compound & symmetry & system & theory & electron work function [eV] \\
\hline
Zr3CBi(010) & No. 63 & - & r²SCAN+rVV10 & 4.18 \\
Er3Cu4Ge4 & Immm & (114) surface & r2SCAN & 4.05 \\
Hf5ZrN3(310) & No. 12 & - & r2SCAN & 3.29 \\
CeCu2Ge2 & I4/mmm & (102) surface & r2SCAN & 3.42 \\
Li4Ag4In(411) & No. 139 & - & r2SCAN & 3.45 \\
Ta2N3 & P21/m & (013) surface & r2SCAN & 4.28 \\
HfCu2 & I4/mmm & (112) surface & r2SCAN & 3.51 \\
YAu4Si2 & Cmmm & (151) surface & r2SCAN & 4.59 \\